{"formula": "NO4Y", "sg": "Pcca", "case": "at a temperature of 300 K", "xc": "r2SCAN+rVV10", "median speed (heat carriers along the worst direction) [km/s]": 1.5, "median lifetime (heat carriers along the worst direction) [ps]": 4.7}
{"formula": "BaPdO3", "sg": "P63cm", "case": "at 300 K", "xc": "DFT (r2SCAN)", "median speed (heat carriers along the best direction) [km/s]": 5.8}
{"formula": "CuZn(OH)3Cl", "sg": "P21/m", "case": "at 300 K", "xc": "r2SCAN+rVV10", "median speed (heat carriers along the worst direction) [km/s]": 1.8, "median lifetime (heat carriers along the worst direction) [ps]": 20}
{"formula": "B6Co4O13", "sg": "I-43m", "case": "at a temperature of 600 K", "xc": "r2SCAN+U", "median speed (heat carriers) [km/s]": 4.4}